compound; system; theory; remark; energy change on moving the solute from its most stable site in bulk Rh to this site (negative if bound) [eV]
C_i at the fcc Rh asymmetric Σ75 (3 4̄ 0)/(2 1̄1 10) GB (52.2° misorientation); MLIP stability rank 3/141 (rank 1 most stable), solute coverage 0.92 atoms/nm²; PBEsol; not checked against measurements; -0.79